First-principles data

Experiment gives bulk Sn3N4 (γ, spinel, Fd-3m) a band gap of 1.55 eV. At the PBE+D3 level, the (0001) surface of beta-Sn3N4 (space group P63/m) (6.9 Å film) shows a theoretical minimum direct band gap of 0.264 eV. According to GGA-PBEsol, neutral F in an interstitial position (F_{i}) in monoclinic PbSi3O8 (space group C2) (24-atom supercell) has a total spin magnetic moment of the cell of 1 μB and a maximum atom-resolved spin moment of 0.356 μB. According to r²SCAN, the tetragonal BaAl4 (100) surface (space group I4/mmm) (t_film = 6.8 Å) has a near-Fermi-level density of states (DOS, window half-width ≈ 0.2 eV) of 0.602 states/eV per atom. At the r2SCAN+D3(BJ) level, orthorhombic CdSn5O6 (space group Pmm2) shows a theoretical bandgap of 0.00 eV. At the DFT-LDA level, substitutional N on the O site (NO) (site 1 of 3) in monoclinic Si2CO6 (space group C2) (dopant: N, 16.7%) shows a total spin magnetic moment of the cell of 1 μB and a maximum atom-resolved spin moment of 0.519 μB. According to MS2, a neutral Mg-on-Y antisite (MgY) in Mg2Y Laves phase (Y-rich environment, 36 atoms per supercell) (remark: doubtful: it includes the strain energy of another functional's geometry) has a defect formation energy of 0.28 eV. According to GGA-PBE, the rhombohedral MgCd4Se5 (11-20) surface (space group R3m) (t_film = 8.7 Å) has a mean distance to the closest neighbouring atom of 2.607 Å, a height difference between the highest and lowest nuclei in the film of 7.034 Å and a shortest interatomic distance d_min of 2.536 Å. According to r²SCAN, substitutional Cd on the In site (CdIn) (6-fold site) in tetragonal CuIn5Se8 (space group I-4m2) (1 out of 10) has an a of 7.956 Å, a cell parameter along the c axis of 11.28 Å, a mean dopant–neighbour distance over the 6 closest atoms of 2.785 Å and a ΔV_atom/V_atom of -0.126 %.